crystal & symmetry & case & theory & result \\
\hline
SrInN & P4/nmm & - & r²SCAN & density of states within about 0.4 eV of the Fermi energy 0.153 states/eV per atom \\
CrCo$_2$GaC & P4/mmm & - & HSE06 & density of states within about 0.4 eV of the Fermi energy 0.379 states/eV per atom; degree of spin polarisation around E$_F$ -13.25 %; maximum local spin moment 2.462 μ_B \\
MgLaY & I4mm & +1.12% shear strain between [110] and [001] & rVV10 & density of states within about 0.4 eV of the Fermi energy 1.243 states/eV per atom \\
GaBiS$_2$ & P2/c & - & HSEsol & density of states within about 0.4 eV of the Fermi energy 0.090 states/eV per atom \\
Si$_5$C & Cm & - & PBEsol & density of states within about 0.4 eV of the Fermi energy 0.144 states/eV per atom \\
Nb$_3$Mo$_2$Co & P4/mmm & - & HSE06 & density of states within about 0.4 eV of the Fermi energy 0.570 states/eV per atom \\
SrCu$_2$O$_3$ & Pmmn & uniaxially strained by -1.5% along [001], zero transverse strain & HSE06 & density of states within about 0.4 eV of the Fermi energy 0.232 states/eV per atom; ΔE vs. the undeformed cell 1.067 meV/atom; σ (uniaxial, tension positive) -1.704 GPa \\
SrIn$_2$ & Imma & - & LDA & density of states within about 0.4 eV of the Fermi energy 0.413 states/eV per atom \\